formula  space group  case  functional  result  experiment
FeB (iron monoboride)  Cmcm  substitutional Si impurity at the Fe site (SiFe), on 1 of 12 sublattice sites  DFT (PBEsol)  average DOS within approximately ±0.4 eV of the Fermi level 0.661 states/eV per atom; DOS spin polarization near E$_F$ -33.04 %; cell spin magnetic moment 7.409 μB; highest spin moment of any atom 0.983 μB  -
Al$_2$Ga$_4$AsSb$_5$  P1  neutral Sb vacancy defect (VSb) (site 5 of 5), 36-atom host supercell, chemical potentials taken from the elemental phases  PET-MAD-S 1.6 (machine-learned potential)  defect formation enthalpy ΔH$_f$ 3.28 eV  -
Ti5CrRh4  P4/mmm  -  DFT (r2SCAN)  average DOS within approximately ±0.2 eV of the Fermi level 0.798 states/eV per atom  -
Au$_3$V(100) slab  P4/nmm  film thickness 6.2 Å  DFT (r2SCAN)  average distance from each atom to its closest neighbor 2.590 Å; slab thickness d between the centres of the outermost atoms 5.317 Å; shortest interatomic distance 2.165 Å  -
ZrHfIBr$_3$Cl$_2$  P1  -  rev-vdW-DF2  calculated band gap 0.00 eV  -
PtBa$_6$As$_2$  C2/m  -  PET-MAD-S 1.6 (machine-learned potential)  Hill shear modulus 9.59 GPa; polycrystalline Young's modulus (Hill) 24.35 GPa; isotropic Poisson ratio (VRH) 0.270; polycrystalline longitudinal elastic wave velocity v$_l$ 2.608 km/s; polycrystalline transverse sound velocity 1.465 km/s; Debye temperature derived from elastic moduli 133.3 K  -
RuWV$_4$  -  (110) surface slab, ~8 Å thick, outermost Ru replaced by Os  DFT (PBEsol)  average distance from each atom to its closest neighbor 2.528 Å; out-of-plane distance between the outermost atoms 6.366 Å; nearest-neighbor distance between a substituted site and the rest of the film 2.452 Å  -
RuO$_2$ (ruthenium oxide)  C2/m  -  DFT (r2SCAN)  lattice constant a 13.93 Å; b 3.094 Å; c-axis lattice parameter 4.647 Å; calculated density 6.633 g/cc; average distance from each atom to its closest neighbor 1.935 Å; lattice angle β of the conventional cell 93.74 degrees  RuO2 (rutile, P42/mnm): density = 6.97 g/cm³